atomic oxygen on the Ti monolayer supported on Re(0001) at a strain of +3%
functional: r2SCAN (our DFT code, free layers: 2, k points: 12, layers: 4)
O adsorption energy at 1/4 ML coverage: -6.85 eV
change in surface work function upon adsorption of 1/4 ML: 0.14 eV

O* on the Tc(0001)-supported Mo monolayer
functional: PET-MAD (a learned potential)
O adsorption energy at 1/4 ML coverage: -5.44 eV
differential O chemisorption energy (1/4 → 1/2 ML): -4.94 eV
differential adsorption energy of oxygen on going from 1/2 to 1 monolayer: -4.57 eV
ω_⊥ of adsorbed O at θ = 1/4 ML: 535 cm-1

atomic oxygen on the Pt monolayer supported on Ir(111) at a strain of +2.7%
functional: the mean of r2SCAN and BEEF-vdW
O adsorption energy at 1/4 ML coverage: -0.84 eV
differential O chemisorption energy (1/4 → 1/2 ML): -0.42 eV
energy of surface–subsurface layer interchange in the presence of chemisorbed O: -0.030 eV atom⁻¹

O adlayer on a monolayer Ni film atop Pd on Pt(111) under an imposed strain of -2.5%
functional: PET-MAD (a learned potential)
O adsorption energy at 1/4 ML coverage: -4.36 eV
differential O chemisorption energy (1/4 → 1/2 ML): -3.75 eV
differential adsorption energy of oxygen on going from 1/2 to 1 monolayer: -2.40 eV
ω_⊥ of adsorbed O at θ = 1/4 ML: 429 cm-1

atomic oxygen on the Ni monolayer supported on Cu(111) at a strain of +7.5%
functional: r2SCAN (VASP, four layers)
O adsorption energy at 1/4 ML coverage: -3.09 eV
ω_⊥ of adsorbed O at θ = 1/4 ML: 368 cm-1

O* on the Ir(111)-supported Tc monolayer
functional: the mean of r2SCAN and BEEF-vdW
O adsorption energy at 1/4 ML coverage: -3.74 eV
differential O chemisorption energy (1/4 → 1/2 ML): -3.42 eV
differential adsorption energy of oxygen on going from 1/2 to 1 monolayer: -3.01 eV
change in surface work function upon adsorption of 1/4 ML: 0.01 eV
ω_⊥ of adsorbed O at θ = 1/4 ML: 504 cm-1
energy of surface–subsurface layer interchange in the presence of chemisorbed O: 0.45 eV atom⁻¹

oxygen on a monolayer of Co on Ru(0001)
functional: r2SCAN (VASP, four layers)
O adsorption energy at 1/4 ML coverage: -3.21 eV
ω_⊥ of adsorbed O at θ = 1/4 ML: 459 cm-1

O* on the Mo(110)-supported W monolayer
functional: r2SCAN (VASP, free layers: 2, k points: 18, layers: 4)
O adsorption energy at 1/4 ML coverage: -4.24 eV
change in surface work function upon adsorption of 1/4 ML: -0.16 eV

atomic oxygen on the Pd monolayer supported on Rh(111) at a strain of +1%
functional: the mean of r2SCAN and BEEF-vdW
O adsorption energy at 1/4 ML coverage: -1.02 eV
energy of surface–subsurface layer interchange in the presence of chemisorbed O: -0.14 eV atom⁻¹

oxygen adlayer on an Ir(111) slab strained by -2%
functional: the mean of r2SCAN and BEEF-vdW
O adsorption energy at 1/4 ML coverage: -1.48 eV
differential O chemisorption energy (1/4 → 1/2 ML): -1.17 eV
differential adsorption energy of oxygen on going from 1/2 to 1 monolayer: 0.02 eV
change in surface work function upon adsorption of 1/4 ML: 0.30 eV
ω_⊥ of adsorbed O at θ = 1/4 ML: 507 cm-1
energy of surface–subsurface layer interchange in the presence of chemisorbed O: 0.00 eV atom⁻¹

O on Zr–Hf–Zr(0001) under -1.3% strain
functional: HSE06 (VASP, free layers: 3, k points: 12, layers: 6)
O adsorption energy at 1/4 ML coverage: -6.14 eV
change in surface work function upon adsorption of 1/4 ML: -0.40 eV

O* on the Ir(111)-supported Pd monolayer
functional: the mean of r2SCAN and BEEF-vdW
O adsorption energy at 1/4 ML coverage: -1.03 eV
differential O chemisorption energy (1/4 → 1/2 ML): -0.34 eV
change in surface work function upon adsorption of 1/4 ML: 0.84 eV
ω_⊥ of adsorbed O at θ = 1/4 ML: 460 cm-1
energy of surface–subsurface layer interchange in the presence of chemisorbed O: 0.035 eV atom⁻¹

oxygen on a monolayer of Re on Os(0001) at +3% strain
functional: r2SCAN (VASP, free layers: 2, layers: 4)
O adsorption energy at 1/4 ML coverage: -3.84 eV
change in surface work function upon adsorption of 1/4 ML: -0.08 eV

O adlayer on a monolayer Co film atop Ni on Cu(111) under an imposed strain of +3%
functional: the mean of r2SCAN and BEEF-vdW
O adsorption energy at 1/4 ML coverage: -2.89 eV
energy of surface–subsurface layer interchange in the presence of chemisorbed O: 0.20 eV atom⁻¹

oxygen adlayer on a Tc(0001) slab strained by -1%
functional: the mean of r2SCAN and BEEF-vdW
O adsorption energy at 1/4 ML coverage: -3.54 eV
ω_⊥ of adsorbed O at θ = 1/4 ML: 512 cm-1
energy of surface–subsurface layer interchange in the presence of chemisorbed O: 0.00 eV atom⁻¹

O/Sc_2ML/Zr(0001) (-1.6% strain)
functional: the mean of r2SCAN and BEEF-vdW
O adsorption energy at 1/4 ML coverage: -6.30 eV
energy of surface–subsurface layer interchange in the presence of chemisorbed O: 0.00 eV atom⁻¹

O/Au(111)
functional: HSE06 (our DFT code, free layers: 2, k points: 12, layers: 4)
O adsorption energy at 1/4 ML coverage: 0.40 eV
change in surface work function upon adsorption of 1/4 ML: 0.74 eV

atomic oxygen on the Rh monolayer supported on Ir(111) at a strain of +0.7%
functional: r2SCAN (our DFT code, four layers)
O adsorption energy at 1/4 ML coverage: -2.15 eV

O adlayer on a monolayer Ti film atop Ir on Pt(111) under an imposed strain of +0.6%
functional: RPA (GPAW, k points: 12)
O adsorption energy at 1/4 ML coverage: -6.23 eV

O/V(110)
functional: HSE06 (VASP, free layers: 2, k points: 12, layers: 4)
O adsorption energy at 1/4 ML coverage: -5.45 eV
change in surface work function upon adsorption of 1/4 ML: -0.41 eV

oxygen adlayer on a Fe(110) slab strained by +8%
functional: RPA (VASP, k points: 12)
O adsorption energy at 1/4 ML coverage: -3.15 eV

O/Cu_2ML/Co(0001) (+3% strain)
functional: the mean of r2SCAN and BEEF-vdW
O adsorption energy at 1/4 ML coverage: -1.66 eV
differential O chemisorption energy (1/4 → 1/2 ML): -0.24 eV
differential adsorption energy of oxygen on going from 1/2 to 1 monolayer: 1.17 eV
energy of surface–subsurface layer interchange in the presence of chemisorbed O: 0.00 eV atom⁻¹

oxygen on a monolayer of Re on Pt(111) at -3% strain
functional: r2SCAN (VASP)
O adsorption energy at 1/4 ML coverage: -3.25 eV
differential O chemisorption energy (1/4 → 1/2 ML): -3.22 eV
differential adsorption energy of oxygen on going from 1/2 to 1 monolayer: -2.92 eV

O* on the Os(0001)-supported Zn monolayer
functional: BEEF-vdW (VASP, cutoff ev: 600, free layers: 3, k points: 12, layers: 6, spin orbit: False)
O adsorption energy at 1/4 ML coverage: -1.82 eV
ω_⊥ of adsorbed O at θ = 1/4 ML: 402 cm-1